DFT results

HSE06 run on Ti3Mo3CN5 [No. 156] finished: near-Fermi-level density of states (DOS, window half-width ≈ 0.4 eV) = 0.352 states/eV per atom
HSE06 run on wolframite-type MnMoO4 [P2/c] (remark: not the ground state) finished: onset energy of strong light absorption (abs. coeff. 10/μm) = 2.237 eV, reflectance at 589 nm = 29.89 %, refractive index at 589 nm = 3.401, optical constant k at λ = 589 nm = 0.184, refractive index at 193 nm = 2.123, optical constant k at λ = 193 nm = 1.431; vs experiment: MnMoO4 (C2/m): refractive index = 2.11 (mean index, strongly birefringent)